Computed values

amorphous WO₃ with an OH density of 4.1 nm⁻², as a model of native W oxide, reaction O-H* + SiMe2(NMe2)2 → O-SiMe2(NMe2)* + HNMe2 (with further changes of bonds; SiMe2(NMe2)2 = bis(dimethylamino)dimethylsilane), lateral cell area 1.46 nm², under 10 Pa of gas | transition-state theory on optB88-vdW//r²SCAN+rVV10 (remark: not checked against measurements; one patch of a glass that a learned potential made; other bonds change too) | −k_B d ln k_des/d(1/T) of the gaseous product at 250 °C 0.48 eV | log10[k_des(product) (s⁻¹)] at 250 °C 11.5
gaseous Ir(iPr-amd)(CO), name: carbonyl(N,N'-diisopropylacetamidinato)iridium | ωB97M-V//ωB97X-D3(BJ) | iridium 5d content of the orbital vacated by vertical electron removal 59 % | nitrogen 2p content of the orbital vacated by vertical electron removal 34 % | carbon 2p content of the orbital vacated by vertical electron removal 4 % | r_rms (ionized orbital, vertical ionization) 1.7 Å
polar orthorhombic (Pca21) ZrO2 with Y on 6.25% of the cation sites and compensating vacancies on 1.56% of the O sites, (001) film at -3% biaxial strain, one quasi-random Zr30Y2O63 cell | r²SCAN+rVV10 | CN_eff(Y) 6.3 | mean interatomic distance from Y to its bonded neighbors 2.236 Å | CN_eff(Zr) 6.7 | mean interatomic distance from Zr to its bonded neighbors 2.121 Å | CN_eff(O) 3.4 | mean interatomic distance from O to its bonded neighbors 2.123 Å
gaseous Ga(SiHCl2)(CH3)2 | ωB97X-D3(BJ) | μ 2.85 D